Simulation summary

r2SCAN+rVV10 run on SiO₂ with an amorphous structure, reaction Si-O + HF → Si-F + H-O of one molecule with one Si-O bond, encounter complex before reaction at one typical 1.63 Å bond, first shell of attacked Si: 4 O, of departing O: 2 Si, angle at O 126° (remark: a learned potential made the glass) finished: distance from the attacked Si to the leaving O = 1.63 Å, distance from the attacked Si to the molecule's F = 3.75 Å, distance from the molecule's F to the transferred H = 0.95 Å, distance from the leaving O to the transferred H = 3.21 Å
r2SCAN+rVV10 run on porous OSG (SiCOH) with CH3/Si = 2/3 (Si₂₇C₁₈O₄₅H₅₄ cell), reaction Si-O + HF → Si-F + H-O of one molecule with one Si-O bond, in the cleavage product of one 1.64 Å bond selected for a low saddle-point energy, between the attacked Si (bonded to 3 O, 1 C) and the leaving O (bonded to 2 Si, bond angle 128°) (remark: the glass is a bond-switching model) finished: distance from the attacked Si to the leaving O = 3.17 Å, distance from the attacked Si to the molecule's F = 1.60 Å, distance from the molecule's F to the transferred H = 2.86 Å, distance from the leaving O to the transferred H = 0.97 Å